- rhombohedral ScHf<sub>4</sub>Zr<sub>3</sub>N<sub>8</sub> (R-3m, no. 166): r2SCAN permittivity at 633 nm (ε1) -13, permittivity at 633 nm (ε2) 1.6
- Ti5Ru4Rh (P4/mmm): r2SCAN permittivity at 633 nm (ε1) 19, permittivity at 633 nm (ε2) 32